Simulation summary

| compound | space group | functional | remark | formation energy from the elements [eV/atom] |
|---|---|---|---|---|
| orthorhombic MgSiN2 | Pna2_1 | PBE+D2 | doubtful: it includes the strain energy of another functional's geometry | -1.29 |
| Ge2Sc2SeTe4 | Cm | DFT-PBEsol | - | -0.74 |
| MgZn3O4 | Amm2 | AM05 | - | -1.73 |
| K2HfF6 | C2/c | DFT-r2SCAN | doubtful: it includes the strain energy of another functional's geometry | -3.76 |
| B2AsSb | R3m | PET-MAD-S 1.6 (machine-learned potential) | - | 0.16 |
| SrCdAs2O7 | P-1 | DFT-PBE | doubtful: it includes the strain energy of another functional's geometry | -1.61 |
| RuCoSi2 | P21 | DFT-PBEsol | - | -0.66 |
| PdSeS | Pca2_1 | PET-MAD-S 1.6 (machine-learned potential) | - | -0.35 |
| LaYNb2O8 | C2 | DFT-PBEsol | - | -3.22 |
| TaNb2VO8 | C222 | DFT-PBEsol | - | -2.62 |
| Sn4S7Se | Cm | PBE+D3 | - | -0.42 |
| Y2InN3 | Pmmm | MACE-MPA-0 (machine-learned potential) | - | -1.05 |